DFT results

formula & space group & case & method & remark & result \\
\hline
5-layer stack of WSe2 in AbA BcB CaC AcA BaB stacking & - & anion positions in capital letters, lowest atomic plane first & HSE06 on r2SCAN+rVV10 geometries & not checked against measurements & E$_v$(Γ) vs. top-surface vacuum level -5.211 eV; fraction of the VBM state localized on layer 1 from the bottom 3 %; fraction of the VBM state localized on layer 2 from the bottom 19 %; fraction of the VBM state localized on layer 3 from the bottom 40 %; fraction of the VBM state localized on layer 4 from the bottom 32 %; fraction of the VBM state localized on layer 5 from the bottom 6 % \\
loss of OH from NbO(OH)₃ to give NbO(OH)₂ in the gas phase & - & - & ωB97M-V//ωB97X-D3(BJ) & not checked against measurements & BDE(0 K) 5.07 eV \\
gas-phase DEA reaction MoO$_2$FCl + e⁻ → MoOFCl + O⁻ & - & - & PBE0-D3(BJ)//ωB97X-D3(BJ) & not checked against measurements & 0 K thermochemical limit for the reaction 4.61 eV \\
abstraction reaction BCl$_3$ + SiCl$_3$ → BCl$_2$ + SiCl$_4$ in the gas phase & - & - & transition-state theory with Eckart tunneling on PBE0-D3(BJ)//ωB97X-D3(BJ) & - & log10 of the high-pressure-limit rate constant (cm³ molecule⁻¹ s⁻¹) at 100 °C -22.3; log10 of the high-pressure-limit rate constant (cm³ molecule⁻¹ s⁻¹) at 200 °C -20.7; log10 of the high-pressure-limit rate constant (cm³ molecule⁻¹ s⁻¹) at 300 °C -19.6; log10 of the high-pressure-limit rate constant (cm³ molecule⁻¹ s⁻¹) at 400 °C -18.8 \\
amorphous phase of In-Ga-Zn-O with 3:1:1 cation stoichiometry & - & O atom (neighbours In at 2.10 Å (which has 5 O), In at 2.16 Å (4 O), In at 2.26 Å (6 O), In at 2.45 Å (6 O); 2.27 Å from the defect) at an O vacancy (charge +2; the missing O was bonded to 3 In; nearest metals In at 2.1 Å, In at 2.2 Å, In at 2.3 Å, In at 3.2 Å and In at 3.3 Å) & LAK with a full core hole on r2SCAN geometries & such values missed their lab check; a learned potential made the glass & change in oxygen K-edge X-ray absorption onset energy from that of the same atom without the defect -0.53 eV; O K-edge absorption centroid shift relative to the same atom without the defect -0.03 eV \\
amorphous-phase Si$_2$N$_2$O & - & one H2O molecule, transition state, bottleneck of one cell, ring atoms: 7 Si, 5 N and 2 O, center to nearest atom of unperturbed glass: 1.89 Å, shortest contact: 1.29 Å for H–O & r2SCAN+rVV10 & a learned potential made the glass; for the intact gas, which may also react with the glass & 7th highest harmonic vibrational wavenumber of the guest in the rigid glass 620 cm-1; 8th highest harmonic vibrational wavenumber of the guest in the rigid glass 490 cm-1 \\
elementary step CH$_3$CH$_2$CH$_2$CH$_2$* + * → CH$_3$CH$_2$CH$_2$CH* + H* on CoSi$_2$(111) with Si termination & - & - & harmonic transition-state theory on r2SCAN+rVV10//rev-vdW-DF2 & the same calculation in rev-vdW-DF2 missed its lab check on barriers & log₁₀ of the forward rate constant k$_f$ (s⁻¹) at 200 °C 8.3; log₁₀ of the forward rate constant k$_f$ (s⁻¹) at 300 °C 9.0; log₁₀ of the forward rate constant k$_f$ (s⁻¹) at 400 °C 9.5; log₁₀(k_−1/s⁻¹), reverse step, per site with θ = 1 for each reacting adsorbate, T = 300 °C 9.6 \\
vanadium–germanium neutral-atom pair in isolation & - & lowest-energy spin-unrestricted solution found & scalar-relativistic r2SCAN & - & expectation value of the S² operator with the atoms 2 Å apart 4.37; expectation value of the S² operator with the atoms 2.2 Å apart 4.38 \\
cubic gallium(III) antimonide & - & $\mathrm{O_{i}}$ diffusion, path: the lowest for long-range travel, charge 0 & DFT-HSE06 & not checked against measurements & lowest eigenvalue of the saddle-point elastic dipole tensor relative to the orientation-averaged ground state (positive for lattice expansion) -2.2 eV; intermediate principal value of the saddle-point elastic dipole tensor relative to the orientation-averaged ground state (positive = expansive) 0.4 eV; max. principal value of the migration dipole tensor, transition state minus orientational average of the ground state (> 0 for expansion) 1.7 eV \\
Pt single atom on defective free-standing 1H-MoTe$_2$ monolayer with one missing Mo atom & - & relaxed adsorbed position, 62 atoms per periodic cell of the sheet & r2SCAN+rVV10 & - & HOMO level, with the atom-side vacuum level as zero -4.73 eV; lowest unoccupied eigenvalue aligned to the electrostatic vacuum potential on the atom's side -4.19 eV \\
lone H adatom on pristine Si(100) (asymmetric dimers, p(2×2) periodicity) & - & - & HSE06+D3(BJ)//r2SCAN+rVV10 & not checked against measurements; D3's coefficients switch near this geometry & adsorption energy relative to the free atom (negative = bound) -3.157 eV \\
gaseous TaF5(NMe3)⁻ & - & doublet, anion of: pentafluoro(trimethylamine)tantalum & ωB97X-D3(BJ) & - & zero-point vibrational energy (ZPVE) 3.628 eV \\
a-InGaZnO$_4$ (low density, 5.24 g/cc) & - & nearest metal to an H on metal at interstitial H (charge -1) & LAK on r2SCAN geometries & such values missed their lab check, which had only other elements; a learned potential made the glass; some sites include a lasting rearrangement of the glass; most sites probably have a lower form & mean abs(C_Q) of ¹¹⁵In over 10 sites where the atom is In 291 MHz; min abs(C_Q) for ¹¹⁵In over 10 sites where that atom is In 197 MHz; upper end of the range of ¹¹⁵In C_Q magnitudes at 10 indium sites 443 MHz; standard deviation (1σ) of the magnitude of the ¹¹⁵In quadrupolar coupling constant C_Q over 10 In sites 88 MHz; size of the quadrupole coupling C_Q of ¹¹⁵In (mean over the 5 sites where it's bonded to 4 O and 1 H) 321 MHz; size of the quadrupole coupling C_Q of ¹¹⁵In (mean over the 5 sites where it's bonded to 5 O and 1 H) 261 MHz \\
gas-phase reaction Zr(NMe2)(OMe)3 → ZrH(OMe)3 + MeN=CH2 & - & - & PBE0-D3(BJ) & not checked against measurements & ΔH(298 K) of reaction 196.8 kJ/mol; ΔS of reaction at T = 298 K and p = 1 bar 155 J/(mol K) \\
amorphous phase of In-Ga-Zn-O with 4:2:3 cation stoichiometry & - & Zn atom (bonded to 4 O at 1.93 to 2.00 Å), undefected host, quenched structure no. 2 & HSE06 on r2SCAN geometries & such values missed their lab check; a learned potential made the glass & C_Q (e²qQ/h) of ⁶⁷Zn 16.5 MHz \\
amorphous In-Ga-Zn oxide (In:Ga:Zn = 5:1:6) & - & In atom (bonded to 5 O; 2.67 Å from the defect) at interstitial H (charge -1; as a hydroxyl; nearest metals In at 2.6 Å, In at 2.7 Å, In at 2.7 Å, Zn at 2.8 Å and Ga at 2.9 Å) & LAK on r2SCAN geometries & such values missed their lab check, which had only other elements; a learned potential made the glass; metals trap two of the electrons, and in HSE06 such forms are almost never as stable as charge +1; includes a lasting rearrangement of the glass & ¹¹⁵In quadrupole coupling C_Q (eQV_zz/h) -190 MHz \\
clean Si(001)-2×1, strained by +3.0% in its plane & - & reaction C (adatom) + Si (top layer) → C (top layer) + Si (adatom) (an adatom's exchange into the top layer), 2.51 nm² cell & rev-vdW-DF2//r2SCAN+rVV10 & not checked against measurements; a bare dimer is flat rather than buckled in some state; on this stretched face a flat dimer may be lower & reaction energy ΔE -0.23 eV; reaction energy into the product at the optimal site identified -0.28 eV \\
tetragonal rutile tin(IV) oxide & - & Gd-on-Sn substitution & r2SCAN with HSE06 band edges & a further charge may be stable; this method missed its lab check & highest stable charge state 0.00 e; minimum stable charge state -1 e \\
gas-phase dissociative electron attachment e⁻ + Si(OH)2(OMe)2 → Si(OH)(OMe)2⁻ + OH & - & - & PBE0-D3(BJ)//ωB97X-D3(BJ) & not checked against measurements & 0 K thermochemical limit for the reaction 4.35 eV \\
unsupported 6-cation-layer HfO$_2$ (001) slab cleaved from the tetragonal P42/nmc phase & - & indexing cell 3.6 Å × 3.6 Å × 5.2 Å, O-to-NH substitution density of 2 per 25 Å² per side & HSE06 on r2SCAN+rVV10 geometries & not checked against measurements & parent-crystal ΔE vs. bulk monoclinic (P21/c) 154.7 meV per cation \\
amorphous phase of In-Ga-Zn-O with 2:2:1 cation stoichiometry & - & O atom (bonded to 4 In at 2.00 to 2.62 Å), undefected host, quenched structure no. 4 & LAK on r2SCAN geometries & such values missed their lab check; a learned potential made the glass & ¹⁷O QCC (C_Q) 4.04 MHz \\
Ag (metallic silver) & #225 & pair of substitutional In and Rh atoms on the Ag sublattice, 5.05 Å pair in a 108-site cell, parent sites 5.03 Å apart, 2 host atoms common to both first shells & DFT-r2SCAN & this method missed its lab check on indium's pairs in Cu and Ag; may not be converged with the k-mesh & binding energy of the complex (positive if association is favoured) -0.005 eV \\
gaseous MoHF3 & - & name: trifluorohydridomolybdenum & PBE0-D3(BJ)//ωB97X-D3(BJ) & the singlet is spin-contaminated, so the true gap is probably about twice this & relative electronic energy of the singlet (triplet = 0) 0.42 eV \\
reaction MoO$_2$F$_2$(g) + Si$_2$H$_6$(g) → MoO$_2$(SiH$_3$)F(g) + SiH$_3$F(g) & - & - & ωB97X-D3(BJ) & a species has a lower, rearranged form & molar reaction entropy Δ$_r$S at T = 298 K and p = 1 bar 13.4 J/(mol K); change in zero-point energy on reaction 1.5 kJ/mol \\